[rev-vdW-DF2] Ta5Re [P4/mmm, No. 123]: density of states within about 0.2 eV of the Fermi level = 0.843 states/eV per atom